According to r²SCAN, MgMnSc4S8 (space group R3m) has a vibrational free energy (50 K) of 40 meV/atom, a vibrational free energy (100 K) of 38 meV/atom, a vibrational free energy (200 K) of 24 meV/atom, a vibrational free energy (298 K) of 0.0 meV/atom, a vibrational free energy (600 K) of -114 meV/atom and a vibrational free energy (1000 K) of -325 meV/atom. According to r²SCAN, In4GeS4 (space group Pa-3) has a rms displacement along one axis at 0 K (In) of 0.042 Å, a rms displacement along one axis at 0 K (Ge) of 0.043 Å and a rms displacement along one axis at 0 K (S) of 0.053 Å.